Simulation summary

With r2SCAN+rVV10, we obtain for the etch step *Au + *F → AuF(g) (the Au is an adatom, and takes F from the terrace) on Au(111) with 0.9×10¹⁴ F/cm² on its terrace (surface area of 1.16 nm² per cell) (remark: not checked against measurements; a higher saddle may lie on the way) an activation barrier of 0.06 eV, a reverse barrier (from the adsorbed products) of 0.15 eV and an overall barrier (largest rise from any state to a later one, desorption included) of 2.82 eV. With r²SCAN, we obtain for an O atom (bonded to 1 Ga and 2 Zn; 2.83 Å from the defect) at interstitial H (charge -1; as H on metal; nearest metals Zn at 1.7 Å, Zn at 1.8 Å, Zn at 2.6 Å, Zn at 3.3 Å and Zn at 3.3 Å) in amorphous Ga-Zn mixed oxide with a molar Ga-to-Zn ratio of 1:5 (remark: not checked against measurements; a learned potential made the glass; usually not the lowest form at this charge; without the cell's charged background, about 0.2 eV higher per unit of positive charge; with the core hole its sign may differ) an initial-state O 1s binding-energy shift (relative to its element's mean in the defect-free film) of -0.41 eV and an initial-state O 1s binding-energy shift (relative to the same atom without the defect) of -0.20 eV. Calculations on an O atom (neighbours Ga at 1.90 Å (which has 4 O), Zn at 2.00 Å (4 O), In at 2.21 Å (5 O), In at 2.51 Å (5 O); 2.5 Å from the defect) at interstitial H (charge -1; as H on metal; nearest metals Ga at 1.6 Å, Ga at 2.0 Å, Ga at 2.8 Å, Zn at 3.3 Å and In at 3.4 Å) in low-density amorphous InGaZnO4 (4.75 g/cm³) with r²SCAN (remark: such values missed their lab check; a learned potential made the glass; usually not the lowest form at this charge) yield a quadrupole coupling C_Q of ¹⁷O of 3.28 MHz and a field-gradient asymmetry η of 0.70. Calculations on an ordered monolayer of the thiol C6H5F9S (R-SH → RS* + ½ H2, R = 1H,1H,2H,2H-perfluorohexyl) on clean Cu(111) with r2SCAN+rVV10 on rev-vdW-DF2 geometries (remark: not checked against measurements; without the metal adatoms that real thiolates bind; a small difference, which magnifies errors) yield a reaction energy per added molecule (on going from 2.60 to 3.04 per nm², negative if favourable) of -3.0 eV and a reaction energy per added molecule (on going from 3.04 to 3.64 per nm², negative if favourable) of -1.6 eV. With CCSD(T)//ωB97X-D3(BJ), we obtain for the gas-phase dissociative electron attachment e⁻ + CH2(SiMe3)2 → (CH3)3SiCHSi(CH3)3 + H⁻ (parent molecule: bis(trimethylsilyl)methane) (remark: not checked against measurements) a thermochemical threshold energy at 0 K of 3.46 eV. With r2SCAN+rVV10//PBE0-D3(BJ), we obtain for the gas-phase reaction CH3C(NH)NH2 → CH2C(NH)NH2 + H (remark: not checked against measurements) a reaction enthalpy at 298 K of 377.6 kJ/mol. With ωB97X-D3(BJ), we obtain for the transition state of the gas-phase protolysis SnCl4 + HCOOH → Sn(HCOO)Cl3 + HCl (singlet path) a Sn-Cl distance (breaking bond) of 2.93 Å, a Sn-Cl Mayer bond order (breaking bond) of 0.32, a H-O distance (breaking bond) of 1.61 Å, a H-O Mayer bond order (breaking bond) of 0.12, a Sn-O distance (forming bond) of 2.00 Å and a Sn-O Mayer bond order (forming bond) of 0.72. Calculations on interstitial Zr in monoclinic ZrO2 (P21/c) (charge -1, spin 1/2, about C1 symmetry, nucleus: O with 4 Zr at 2.10 to 2.30 Å, 2.21 Å from the atom with the most spin) with r2SCAN on HSE06 geometries yield a quadrupole coupling eQVzz/h of ¹⁷O of -0.90 MHz and a net spin on the atom (in its Voronoi cell) of 0.050 electrons. Calculations on a slab model of the orthorhombic Pbcn HfO2 (011) surface (free-standing, 5 cation layers) (Miller indices referred to a 4.9 × 5.7 × 5.2 Å cell, clean surface) with PBEsol on r2SCAN+rVV10 geometries (remark: not checked against measurements; it may have no barrier to the lower form; only metastable) yield a surface energy (mean of both faces) of 1.77 J/m², an energy relative to the bulk monoclinic (P21/c) phase of 969.2 meV per cation and a magnitude of the difference between its faces' vacuum levels of 0.01 eV. With r2SCAN+rVV10, we obtain for polar orthorhombic (Pca21) HfO2 with Ti on 6.25% of the cation sites ((001) film at -2% biaxial strain, one quasi-random Hf30Ti2O64 cell, lowest unconstrained path found for polarization reversal in 32 formula units) a volume per cation site (at the transition state) of 32.03 Å³ and a calculated band gap (at the transition state) of 3.45 eV. With DD-PBE0 + transition-state theory with r2SCAN prefactors, we obtain for V_O in a-Ga-Zn-O (Ga:Zn = 5:1) (174-atom cell, configuration 3) (remark: a learned potential made the glass; not checked against measurements; corrected for the glass's own relaxation) an activation energy of the defect's diffusivity (charge +2, 100 to 400 °C) of 1.61 eV and a log10 of the diffusivity's Arrhenius prefactor in cm²/s (charge +2, 100 to 400 °C) of -0.8. With HSE, we obtain for technetium substituting for indium in cubic In2O3 (minimum-energy configuration at every charge state) (remark: the supercell may bias an open shell's anisotropy; not checked against measurements) a lowest principal value of the elastic dipole (positive if it expands the crystal) (charge +2, Fermi level at the valence band top) of -4.5 eV, a middle principal value of the elastic dipole (positive if it expands the crystal) (charge +2, Fermi level at the valence band top) of -4.2 eV and a highest principal value of the elastic dipole (positive if it expands the crystal) (charge +2, Fermi level at the valence band top) of -3.7 eV.